Calculations on h-boron nitride (space group P63/mmc) (-2.4% biaxial strain in the (0001) plane) with vdW-DF-cx (remark: doubtful) yield a harmonic mean of the directional hole effective masses of 0.867 mₑ.

With DFT-r2SCAN, we obtain for Ni4Pd8PtCo3 (space group R3m) a magnetization M of 0.71 Bohr magnetons per atom.

Calculations on a two-dimensional crystal of Sb2STe2 with DFT-PBE yield an average electron effective mass of 0.14 mₑ.

Calculations on Mo4SSe7 (space group P3m1) with PET-MAD-S 1.6+D3(BJ) (machine-learned potential) yield a V/N of 20.3 Å³/atom.